Within r²SCAN, Ir1 Ru2 V3 (C2/m) is found to have a ⟨dNN⟩ (Ru site, 12-fold coordination) of 2.701 Å.
Within r²SCAN, Co2 Ru1 Ta2 V1 (C2/m) is found to have a ⟨dNN⟩ (Ru site, 12-fold coordination) of 2.651 Å.